First-principles data

RuAl (Pm-3m), randomly placed W atoms on Al sites, 2.8 per 100 lattice sites, or 6% of the Al sites | GGA-PBEsol | shortest W–W distance 3.11 Å | smallest separation between any tungsten atom and its nearest aluminum neighbour 2.91 Å | smallest separation between any tungsten atom and its nearest ruthenium neighbour 2.53 Å | shortest Al–Al distance 2.93 Å | smallest separation between any aluminum atom and its nearest ruthenium neighbour 2.55 Å | shortest Ru–Ru distance 2.95 Å